Computed values

* orthorhombic ZnMnO2 (space group Pmn2_1): r2SCAN shear elastic modulus 31 GPa, elastic modulus (E) 86 GPa
* rhombohedral SiP3H (space group R3): r2SCAN shear elastic modulus 22 GPa, elastic modulus (E) 57 GPa
* cubic TiTaRe2 (space group Fm-3m): r2SCAN shear elastic modulus 124 GPa, elastic modulus (E) 322 GPa
* hexagonal AsP (space group P6_3mc): r²SCAN+D4 shear elastic modulus 20 GPa, elastic modulus (E) 49 GPa
* trigonal MgZn4O5 (space group P3m1): r2SCAN shear elastic modulus 44 GPa, elastic modulus (E) 119 GPa
* hexagonal InSn4 (space group P6/mmm): PBEsol shear elastic modulus 19 GPa, elastic modulus (E) 50 GPa
* monoclinic BaSrLa4Be2O10 (space group P2_1): r2SCAN shear elastic modulus 60 GPa, elastic modulus (E) 156 GPa
* triclinic LaLu(BO3)2 (space group P-1): r2SCAN shear elastic modulus 50 GPa, elastic modulus (E) 128 GPa
* monoclinic Cs6K4Pd3Pt2C10 (space group Cm): r2SCAN shear elastic modulus 14 GPa, elastic modulus (E) 36 GPa
* CaCu2Si2 (space group I4/mmm): r2SCAN shear elastic modulus 61 GPa, elastic modulus (E) 153 GPa
* Dy6ReO12 (space group P21/c): PBEsol shear elastic modulus 64 GPa, elastic modulus (E) 167 GPa
* cubic LiHf2S4 (space group Fd-3m): r2SCAN shear elastic modulus 24 GPa, elastic modulus (E) 64 GPa
* PaNi4As2 (space group P42/mnm): r2SCAN shear elastic modulus 59 GPa, elastic modulus (E) 159 GPa
* triclinic Sc2Si3O9 (space group P-1): r2SCAN shear elastic modulus 71 GPa, elastic modulus (E) 184 GPa
* CdZn2I6 (space group Pc): r²SCAN+rVV10 shear elastic modulus 5 GPa, elastic modulus (E) 12 GPa
* Sc3Zr2N4 (space group R-3m): r2SCAN shear elastic modulus 91 GPa, elastic modulus (E) 232 GPa
* EuCuIn4 (space group Cmcm): r2SCAN shear elastic modulus 29 GPa, elastic modulus (E) 74 GPa
* rhombohedral MgNiPt2O6 (space group R3): r²SCAN+U shear elastic modulus 96 GPa, elastic modulus (E) 250 GPa
* monoclinic (NOF2)(BF4) (space group C2): r²SCAN+rVV10 shear elastic modulus 9 GPa, elastic modulus (E) 24 GPa
* cubic TiOsIrAl (space group F-43m): r2SCAN shear elastic modulus 157 GPa, elastic modulus (E) 393 GPa
* monoclinic Cu5Al9TiS20 (space group C2/m): r2SCAN shear elastic modulus 38 GPa, elastic modulus (E) 101 GPa
* monoclinic NaLa2AuO6 (space group P2_1/c): r2SCAN shear elastic modulus 51 GPa, elastic modulus (E) 133 GPa
* tetragonal HgZnSi2As4 (space group I-42m): r2SCAN shear elastic modulus 38 GPa, elastic modulus (E) 97 GPa
* tetragonal KBa2Bi2O7 (space group I4/mmm): r2SCAN shear elastic modulus 53 GPa, elastic modulus (E) 136 GPa